First-principles data

| Crystal | Symmetry | System | Functional | Remark | Result | experimental value |
|---|---|---|---|---|---|---|
| rock-salt GaN | - | - | r2SCAN+rVV10 | - | calculated widest gap near the Fermi level 1.193 eV; calculated gap between filled and empty levels 1.193 eV | GaN (2H, P63mc): band gap 3.4 eV |
| cubic HfMoRhZr | F-43m | - | r2SCAN+SOC | - | density of states within about 0.4 eV of the Fermi level 0.805 states/eV per atom | - |
| Pb5S2Se3 | C2/m | Al substituting for Pb (next to 6 Se), 1 in 15 | HSE | - | calculated widest gap near the Fermi level 0.948 eV; calculated gap between filled and empty levels 0.000 eV | - |
| rhombohedral Al₆C₃N₂ | R-3m | Pb substituting for Al (next to 3 C), 1-in-18 replacement | GGA-PBEsol | doubtful: the moment doesn't fit the electron count, so bands are partly filled on this k-mesh | net spin moment of the cell 0.562 μB; largest spin moment on one atom 0.017 μB | - |
| monoclinic Ca₅S₆Sr | C2/m | - | HSE | - | calculated widest gap near the Fermi level 3.420 eV; calculated gap between filled and empty levels 3.420 eV | - |
| trigonal BiCl₆CsPb | P312 | neutral interstitial Cl, 27-site supercell, all Δμ = 0 relative to the elemental phases | PET-OMat-S (machine-learned potential) | - | formation energy -0.06 eV | - |
| tetragonal Mg₂O₄Ti | - | - | M06-2X | - | calculated widest gap near the Fermi level 8.618 eV; calculated gap between filled and empty levels 8.618 eV | - |
| trigonal Ca₂SnTe₃ | P-3m1 | - | r²SCAN | - | formation energy -1.34 eV per atom | - |